Formula & System & Method & Remark & Result \\
\hline
substitutionally Ta-doped Zn2SnO4 (P4122) (25% of Sn sites, 3.1×10²¹ cm⁻³) & neutral dopants in a periodic supercell, undoped r2SCAN lattice parameters, without SOC & TASK on r2SCAN geometries & not checked against measurements & calculated band gap of the undoped host 2.893 eV \\
BP (F-43m) with Ge on 3.12% of the P sites (1.3×10²¹ cm⁻³) & periodic array of neutral dopants, at the undoped r2SCAN lattice, no spin-orbit coupling & LAK on r2SCAN geometries & not checked against measurements & calculated band gap of the undoped host 1.768 eV \\
Zn2SnO4 (P4122) with Hf on 12.5% of the Sn sites (1.5×10²¹ cm⁻³) & periodic array of neutral dopants, at the undoped r2SCAN lattice, no spin-orbit coupling & LAK on r2SCAN geometries & not checked against measurements & calculated band gap of the undoped host 2.263 eV; calculated gap between the doped cell's filled and empty bands (at the sampled k-points) 2.406 eV \\
P-4m2 InAlP2 with 6.8×10²⁰ Cd atoms/cm³ occupying 6.25% of the Al positions & ordered alloy supercell, periodic charge-neutral doping, pristine r2SCAN lattice constants, SOC not included & LAK on r2SCAN geometries & not checked against measurements & calculated band gap of the undoped host 2.322 eV \\
Ge:S (Fd-3m, 3.12 at.% substitutional, N_S = 1.4×10²¹ cm⁻³) & neutral dopants arranged periodically, fixed undoped r2SCAN cell, without spin-orbit interaction, Ec evaluated at L & LAK on r2SCAN geometries & not checked against measurements & calculated band gap of the undoped host 0.754 eV \\
InAs (space group F-43m) doped with 5.6×10²⁰ cm⁻³ Pb occupying 3.12% of the In sublattice & periodically arranged neutral impurities, cell dimensions from r2SCAN+rVV10 for the undoped crystal, no spin-orbit interaction & LAK on r2SCAN geometries & not checked against measurements & calculated band gap of the undoped host 0.588 eV \\